Computed values

A PKA on the O sublattice of InGaZnO4 (IGZO) (layered, Ga/Zn-ordered structure, axes b < a < c, bonded to 3 In and 1 Zn, 182-atom cell at 0 K, kicked about 3° off [010], 43° from pointing at a bonded neighbour, on a line that passes 0.2 Å from the O atom 3.3 Å ahead, one trajectory after a recoil of 14.3 eV) was studied in r2SCAN molecular dynamics (remark: may be off, as a trajectory didn't conserve energy well), where its kinetic energy of the struck atom (at 28.71 fs) equals 3.52 eV, its kinetic energy of the struck atom (at 42.85 fs) equals 0.38 eV, its kinetic energy of the struck atom (at 62.14 fs) equals 0.20 eV, its kinetic energy of the struck atom (at 92.6 fs) equals 0.26 eV, its kinetic energy of the struck atom (at 142.03 fs) equals 0.32 eV and its kinetic energy of the struck atom (at 208.13 fs) equals 0.05 eV.